OH-terminated α-cristobalite SiO2(101) with 4.9 single Si-OH groups per nm², band of the antisymmetric deformation of CH3 bonded to O (2 modes per cell) at the reacting site after the step O-H* + SiMe3(OMe) → O-SiMe2(OMe)* + CH4, in-plane cell area of 1.6 nm² by r²SCAN+rVV10 (remark: such values missed their lab check in r2SCAN+rVV10; the product may have lower forms) -> position of the band's lowest-lying mode in the harmonic approximation 1488 cm⁻¹, maximum harmonic wavenumber among the band's modes 1492 cm⁻¹
Si(110) covered with hydrogen except at the reacting site, band of the Si-H stretch of SiH bonded to three Si (2 modes per cell) at the reacting site after the step SnH4(g) → SnH3* + H* (at two bonded surface atoms (bare Si and bare Si)), in-plane cell area of 1.3 nm² by r²SCAN+rVV10 (remark: the product may have lower forms) -> position of the band's lowest-lying mode in the harmonic approximation 2145 cm⁻¹, maximum harmonic wavenumber among the band's modes 2163 cm⁻¹
bare AlN(10-10), band of the antisymmetric C-H stretch of CH3 bonded to N (mixed with the C-H stretch of CH3 bonded to N; the 2nd highest in wavenumber of 3 such; 7 modes per cell) at the reacting site after the step Hf(NMe2)4 → Hf(NMe2)3* + NMe2*, in-plane cell area of 0.9 nm² by r²SCAN+rVV10 (remark: the product may have lower forms) -> position of the band's lowest-lying mode in the harmonic approximation 2964 cm⁻¹, maximum harmonic wavenumber among the band's modes 3061 cm⁻¹, vibrational wavenumber (harmonic, probing field normal to the surface) 3005 cm⁻¹, ω_harm (E ∥ surface) 2994 cm⁻¹